Computed values

r2SCAN run on Mn1 S2 (#227) finished: DOS(EF) = 0.022 per eV per atom
r2SCAN run on Ag4 Au1 Sc5 (#123) finished: DOS(EF) = 0.67 per eV per atom